Computed values

Cd2Zn3S3Se2 (space group Imm2, orthorhombic), +1% biaxial strain in the (010) plane by DFT (LDA) -> V/N 22.3 Å^3/atom